Computed values

Formula & Space group & Theory & Result \\
\hline
Ca6La6ScGa6Al6Hf6SbO48 & P1 & r²SCAN & formation energy -3.27 eV/atom \\
WRe6Pt & P-6m2 & r²SCAN & formation energy -0.02 eV/atom \\
Ca3ErO4 & Pm-3m & r2SCAN, from the optical spectrum & plasma energy of the free electrons 4.23 eV \\
YSiS & P4/nmm & r²SCAN & bulk modulus 91 GPa \\